First-principles data

amorphous SiO2 surface with an OH density of 4.1 nm⁻², reaction [C2H3O2]* + Mo(C6H6)2 → [C2H3O2]Mo(C6H6)* + C6H6 at a full inhibitor layer of acetic acid (bound by AcOH + OH* → C2H3O2* + H2O; 3.4 per nm²), slab cell with a surface area of 1.45 nm² | optB88-vdW//r2SCAN+rVV10 (remark: not checked against measurements; a structure isn't fully relaxed; from a constrained structure, not a true saddle; one patch of a glass that a learned potential made; the slab has a lower form) | ΔE_TS (vs. separated reactants) 0.95 eV
pristine Ru(0001), reaction MoCp2H2 → C10H11Mo* + H* (by C-H scission; MoCp2H2 = bis(cyclopentadienyl)dihydridomolybdenum), slab cell with a surface area of 1.01 nm² | optB88-vdW//r2SCAN+rVV10 (remark: r2SCAN+rVV10 missed its lab check on barriers; crowded by its periodic images) | ΔE_TS (vs. separated reactants) -2.68 eV